Calculated properties

NaPdO$_{6}$I [P312], (11$\bar{2}$0) slab, 10.3 Å film; PET-OMat-S (machine-learned potential); specific surface energy 1.14 J/m^2
Ti$_{2}$RhN [R$\bar{3}$m], substitutional C impurity at the N site (CN), 1 in 7; r2SCAN+SOC; mean density of states in a window of roughly ±0.4 eV centred on E$_{F}$ 0.653 states/eV per atom
MgPb$_{3}$Sn$_{2}$Te$_{6}$ [P$\bar{1}$]; DD-r2SCANH+SOC; calculated maximum gap around the Fermi energy 0.347 eV; calculated HOMO-LUMO gap 0.347 eV
YAl [Cmcm], (001) slab, 8.8 Å film; r2SCAN; calculated energy gap 0.00 eV
CoAl$_{2}$S$_{4}$ [I4$_{1}$/amd]; PBEsol+DMFT (remark: not the ground state); long-time d-shell moment in the paramagnet (maximum over sites) 2.800 Bohr magnetons; largest equal-time local magnetic moment of any d shell 2.845 Bohr magnetons
Zr$_{3}$TiN$_{4}$ [P$\bar{1}$], neutral Zr-site vacancy (VZr) (site 2 of 2), 32-atom cell; LDA; mean density of states in a window of roughly ±0.4 eV centred on E$_{F}$ 0.312 states/eV per atom
Ba$_{3}$Zr$_{2}$TaO$_{9}$ [P$\bar{3}$m1], substitutional Cl impurity at the O site (ClO) (next to 2 Zr), 1 in 18; rev-vdW-DF2; mean density of states in a window of roughly ±0.4 eV centred on E$_{F}$ 0.219 states/eV per atom
In$_{3}$GaAl$_{3}$N$_{7}$ [Cm], neutral Ga-on-Al antisite (GaAl) (site 3 of 3), 42-atom cell, from the pure elements; PBEsol; ΔE$_{f}$ 1.71 eV
Ca$_{4}$InSb [P4/mmm]; PBEsol (remark: without LO-TO splitting); highest Γ-point phonon frequency 193 cm-1
W3Mo2S7Se3 [Cm], sheet, 2 layers; r2SCAN+D3(BJ); mean nearest-neighbour distance 2.426 Å; thickness between the outermost atoms 9.691 Å; mean spacing of neighbouring layers 6.345 Å
Zr$_{2}$TaWC$_{4}$ [P2/m], neutral Ta-on-W antisite (TaW), 32-atom cell, from the pure elements; vdW-DF-C09 (remark: doubtful: it includes the strain energy of another functional's geometry); ΔE$_{f}$ -1.53 eV
BiRu$_{2}$AlO$_{6}$ [R3], neutral Al-site vacancy (VAl), 40-atom cell, from the pure elements; SevenNet-l3i5 (machine-learned potential); ΔE$_{f}$ 5.06 eV
Mg$_{3}$HfTi$_{2}$N$_{6}$ [C2/m]; HSEsol; calculated energy gap 1.48 eV
Nb$_{4}$CrSi$_{3}$ [I4/mcm]; SOGGA; mean density of states in a window of roughly ±0.4 eV centred on E$_{F}$ 0.650 states/eV per atom
NbCr$_{4}$Ga [F$\bar{4}$3m]; r2SCAN+rVV10; mean density of states in a window of roughly ±0.4 eV centred on E$_{F}$ 0.569 states/eV per atom
Ga$_{3}$Al$_{4}$As$_{7}$ [I$\bar{4}$m2], substitutional In impurity at the Ga site (InGa) (site 1 of 2), 1 in 6; CAM-B3LYP; calculated maximum gap around the Fermi energy 4.320 eV; calculated HOMO-LUMO gap 4.320 eV